First-principles data

With r2SCAN, we obtain for migration of fluorine in the plane of the coincidence interface between Cu(111) and the N-terminated (111) face of TiN (matched at 4:3 surface cells, rotated by 30°, TiN strained by -2.4% and -2.4%) (remark: this method missed its lab check; an idealized interface) a migration barrier of the pair of substitutional F and a vacancy on Cu sites (along [-101]) of 0.62 eV and a migration barrier of the pair of substitutional F and a vacancy on Cu sites (along [1-21]) of 0.62 eV.